Calculated properties

Sc$_8$In$_{23}$MoS$_{47}$Cl in P1, triclinic by hybrid DFT (HSE06) => calculated band gap E$_g$ 0.00 eV
Cs$_4$TaAsS$_3$ in P1, triclinic by HSE06+D3 => calculated band gap E$_g$ 2.72 eV
CaFe$_2$Al$_8$Si$_2$ in Cmcm, orthorhombic by hybrid DFT (HSE06) => calculated band gap E$_g$ 0.00 eV
Rh4Pd4Zn6Te in P4mm by hybrid DFT (HSE06) => calculated band gap E$_g$ 0.00 eV
Rb$_2$MgP$_2$S$_6$ in Pnnm, orthorhombic by DD-r2SCANH with spin-orbit coupling => calculated band gap E$_g$ 4.75 eV
In$_8$Al$_8$Se$_7$S$_9$ in P$\bar{1}$, triclinic by hybrid DFT (HSE06) => calculated band gap E$_g$ 2.17 eV
LiGdAg7Hg16Ga7S32 in P-42m, tetragonal by hybrid DFT (HSE06) => calculated band gap E$_g$ 1.27 eV
USc$_6$C$_6$ in R$\bar{3}$, rhombohedral by r2SCANh => calculated band gap E$_g$ 0.81 eV